Calculated properties

Within r2SCAN, neutral interstitial phosphorus (P_i) in Mg1 O10 P2 V2 (C2/m, no. 12) (simulation box of 30 atoms) is found to have a calculated widest gap in the density of states around E_F of 0.573 eV and a calculated gap between the highest occupied and lowest unoccupied levels of 0.000 eV.
In3 La3 Pt2 (P-62m, no. 189) was studied in PBEsol, where its formation energy equals -0.83 eV atom⁻¹.
Within vdW-DF-cx, Ga1 In1 O6 W1 (P-421m, no. 113) (remark: doubtful: it includes the strain energy of another functional's geometry) is found to have a formation energy of -1.97 eV atom⁻¹.
As substituting for Sb in Hf4Bi2SbP (P-3m1) (1 in 4) was studied in PBEsol (remark: doubtful), where its substitution energy equals -1.59 eV.